LaPdZn11 (#2) by PBEsol => density of states within about 0.4 eV of the Fermi energy 0.334 states/eV per atom
Pt6GaAl (P4/mmm) by LDA => density of states within about 0.4 eV of the Fermi energy 0.593 states/eV per atom
O12Re3U (#229) by r2SCAN => density of states within about 0.4 eV of the Fermi energy 0.347 states/eV per atom
Ga3La2SnZn4 (#115), neutral native Zn interstitial (Zn_{i}), 30-atom supercell by PBEsol => density of states within about 0.4 eV of the Fermi energy 0.271 states/eV per atom
Ag2Al3Ca2 (#12), Zn replacing Ag (Zn_{Ag}), substituted fraction x = 1/12 by r2SCAN+SOC => density of states within about 0.4 eV of the Fermi energy 0.438 states/eV per atom
CuO (#131), Si replacing O (Si_{O}), substituted fraction x = 1/16 by PBEsol => density of states within about 0.4 eV of the Fermi energy 0.513 states/eV per atom
Hf3N8TaZr4 (#166), Bi replacing Zr (Bi_{Zr}) (site 1 of 2), substituted fraction x = 1/8 by r2SCAN+SOC => density of states within about 0.4 eV of the Fermi energy 0.329 states/eV per atom
Cu3SbSe4 (I-42m), Ga substituting for Cu (site 2 of 2), 1 in 12 by WC => density of states within about 0.4 eV of the Fermi energy 0.413 states/eV per atom